DFT results

With DFT (PBE), we obtain for the (11-20) facet of MoRuN2 (molybdenum ruthenium nitride) (P63/mmc) (4.3 Å thick film) an average nearest-neighbour interatomic distance of 2.035 Å, a distance between the top and bottom atomic planes of the slab of 2.766 Å and a separation of the closest pair of atoms of 2.018 Å.
With DFT (PBEsol), we obtain for the (11-20) surface of HfZrSe4 (R-3m) (5.0 Å film) an average nearest-neighbour interatomic distance of 2.617 Å, a distance between the top and bottom atomic planes of the slab of 2.990 Å and a separation of the closest pair of atoms of 2.606 Å.
With DFT (PBE), we obtain for the (010) surface of Zr3TiN2 (Amm2) (7.7 Å film) an average nearest-neighbour interatomic distance of 2.170 Å, a distance between the top and bottom atomic planes of the slab of 6.612 Å and a separation of the closest pair of atoms of 2.105 Å.
Calculations on the (11-20) facet of ZrNbN2 (zirconium niobium nitride) (P-6m2) (4.6 Å thick film) with DFT (PBE) yield an average nearest-neighbour interatomic distance of 2.046 Å, a distance between the top and bottom atomic planes of the slab of 3.005 Å and a separation of the closest pair of atoms of 1.982 Å.
With DFT (PBEsol), we obtain for the (10-10) facet of PdNiSi (palladium nickel silicide) (P-62m) (5.3 Å thick film) an average nearest-neighbour interatomic distance of 2.312 Å, a distance between the top and bottom atomic planes of the slab of 3.916 Å and a separation of the closest pair of atoms of 2.267 Å.
With DFT (PBEsol), we obtain for the (001) facet of Ca2CuO3 (calcium copper oxide) (Immm) (18.1 Å thick film) an average nearest-neighbour interatomic distance of 2.046 Å, a distance between the top and bottom atomic planes of the slab of 15.89 Å and a separation of the closest pair of atoms of 1.890 Å.
Calculations on the (100) surface of VNbSe4 (Cmmm) (13.0 Å film) with DFT (PBEsol) yield an average nearest-neighbour interatomic distance of 2.449 Å, a distance between the top and bottom atomic planes of the slab of 12.23 Å and a separation of the closest pair of atoms of 2.381 Å.
Calculations on the (110) facet of zinc-blende CdO (9.0 Å thick film) with r2SCAN meta-GGA yield an average nearest-neighbour interatomic distance of 2.153 Å, a distance between the top and bottom atomic planes of the slab of 7.221 Å and a separation of the closest pair of atoms of 2.088 Å.
With DFT (PBEsol), we obtain for the (0001) facet of hcp Cd (11.3 Å thick film) an average nearest-neighbour interatomic distance of 2.939 Å, a distance between the top and bottom atomic planes of the slab of 8.315 Å and a separation of the closest pair of atoms of 2.939 Å.
Calculations on the (100) facet of TiNiSi (titanium nickel silicide) (P4/nmm) (3.6 Å thick film) with DFT (PBE) yield an average nearest-neighbour interatomic distance of 2.379 Å, a distance between the top and bottom atomic planes of the slab of 2.083 Å and a separation of the closest pair of atoms of 2.296 Å.
Calculations on the (11-20) facet of ordered InP0.5Sb0.5 (P3m1) (8.7 Å thick film) with DFT (PBEsol) yield an average nearest-neighbour interatomic distance of 2.594 Å, a distance between the top and bottom atomic planes of the slab of 7.648 Å and a separation of the closest pair of atoms of 2.501 Å.
Calculations on the (111) facet of cubic Ag2O (Pn-3m) (5.4 Å thick film) with r2SCAN meta-GGA yield an average nearest-neighbour interatomic distance of 2.063 Å, a distance between the top and bottom atomic planes of the slab of 4.170 Å and a separation of the closest pair of atoms of 2.034 Å.
Calculations on the (110) facet of B1 HfC (6.5 Å thick film) with DFT-LDA yield an average nearest-neighbour interatomic distance of 2.145 Å, a distance between the top and bottom atomic planes of the slab of 4.622 Å and a separation of the closest pair of atoms of 2.136 Å.
With DFT (PBE), we obtain for a (001) film of Ti (about 12 Å thick, with Fe for the outermost Ti) an average nearest-neighbour interatomic distance of 2.655 Å, a thickness t measured between outermost atomic centres of 9.146 Å and a first-neighbor distance from a substitutional site to the film's host atoms of 2.555 Å.
With DFT (PBE), we obtain for the (11-20) facet of WC-type NbN (P-6m2) (5.9 Å thick film) an average nearest-neighbour interatomic distance of 2.115 Å, a distance between the top and bottom atomic planes of the slab of 4.226 Å and a separation of the closest pair of atoms of 2.055 Å.
With r2SCAN meta-GGA, we obtain for the (100) facet of Nb3MoCN2 (I4mm) (10.9 Å thick film) an average nearest-neighbour interatomic distance of 2.111 Å, a distance between the top and bottom atomic planes of the slab of 9.222 Å and a separation of the closest pair of atoms of 2.026 Å.
Calculations on the (11-20) surface of GaAlNAs (P3m1) (5.3 Å film) with DFT (PBEsol) yield an average nearest-neighbour interatomic distance of 2.016 Å, a distance between the top and bottom atomic planes of the slab of 4.539 Å and a separation of the closest pair of atoms of 1.830 Å.
Calculations on the (10-10) facet of Ce2ZrO6 (cerium zirconium oxide) (P-3m1) (13.2 Å thick film) with DFT (PBE) yield an average nearest-neighbour interatomic distance of 2.165 Å, a distance between the top and bottom atomic planes of the slab of 12.22 Å and a separation of the closest pair of atoms of 2.003 Å.
Calculations on the (110) facet of intermetallic Ti2Cd (I4/mmm) (10.1 Å thick film) with DFT (PBE) yield an average nearest-neighbour interatomic distance of 2.813 Å, a distance between the top and bottom atomic planes of the slab of 8.453 Å and a separation of the closest pair of atoms of 2.743 Å.
Calculations on the (100) facet of ordered Ga0.2Al0.8As (Imm2) (4.0 Å thick film) with DFT (PBEsol) yield an average nearest-neighbour interatomic distance of 2.402 Å, a distance between the top and bottom atomic planes of the slab of 2.503 Å and a separation of the closest pair of atoms of 2.400 Å.
Calculations on the (10-11) surface of Mo2N (R-3m) (4.9 Å film) with DFT (PBEsol) yield an average nearest-neighbour interatomic distance of 2.048 Å, a distance between the top and bottom atomic planes of the slab of 3.037 Å and a separation of the closest pair of atoms of 2.025 Å.
With DFT (PBEsol), we obtain for the (11-20) facet of CaAl2Si2 (calcium aluminum silicide) (P-3m1) (8.3 Å thick film) an average nearest-neighbour interatomic distance of 2.569 Å, a distance between the top and bottom atomic planes of the slab of 6.533 Å and a separation of the closest pair of atoms of 2.449 Å.
Calculations on the (11-20) surface of CdSnTe3 (R3m) (4.4 Å film) with DFT (PBE) yield an average nearest-neighbour interatomic distance of 2.861 Å, a distance between the top and bottom atomic planes of the slab of 2.679 Å and a separation of the closest pair of atoms of 2.791 Å.
With DFT (PBE), we obtain for the (010) surface of TiMoAl6 (C2/m) (9.5 Å film) an average nearest-neighbour interatomic distance of 2.666 Å, a distance between the top and bottom atomic planes of the slab of 7.739 Å and a separation of the closest pair of atoms of 2.551 Å.